DFT results

When ordered Ge$_{0.125}$Si$_{0.875}$ (Pmm2) (uniaxially strained by +2% along [001]) is calculated with MACE-MPA-0 (machine-learned potential), the ΔE vs. the undeformed cell is 2.205 meV/atom and the uniaxial stress (tension positive) is 1.755 GPa.

We ran PBEsol on SrCaGe2Se4 (P2/m) (-2.4% biaxial strain in the (001) plane) (remark: without LO-TO splitting) and found that its top zone-centre optical mode is 213 cm-1.

When Ba2Au (Fm-3m) is calculated with SevenNet-0 (machine-learned potential), the mean atomic volume is 44.3 Å3/atom.

When AgZr3 (P-6m2) is calculated with r2SCAN, the heat of formation is 0.08 eV atom⁻¹.

We ran r2SCAN on InBi3Ta4O16 (P1) and found that its In–neighbour distance averaged over the 7 closest atoms is 2.355 Å.

We ran r2SCAN on ZrCu$_{4}$ZnAl$_{2}$ (P4/mmm) and found that its density ρ is 6.884 g/cm3, its avg. NN distance r$_{NN}$ is 2.593 Å, its a-axis length is 4.118 Å, its unit cell dimension c is 6.612 Å and its avg. NN distance at the Zr site (12 neighbors) is 2.800 Å.

When Ba2Eu2InGa3Al4 (I4mm) is calculated with PET-OMat-S (machine-learned potential), the heat of formation is -0.40 eV atom⁻¹.

We ran LDA on Pd$_{6}$HfSn (Fm$\bar{3}$m) and found that its bulk modulus K is 210 GPa.